Calculated properties

Formula & Case & Method & Remark & Log10 of the equilibrium constant at 25 °C \\
\hline
aqueous equilibrium [TeO(OH)$_{5}$]⁻ + C$_{4}$H$_{6}$O$_{6}$ ⇌ [Te(C$_{4}$H$_{3}$O$_{6}$)(OH)$_{4}$]⁻ + 2 H$_{2}$O & ligand, in any protonation state: L-tartrate & LC-ωPBE-D3(BJ)/SMD//B3LYP-D4 with no outer waters & not checked against measurements, and ωB97M-V/SMD's mean absolute error on binding constants is 9.3 log units & 9.8 \\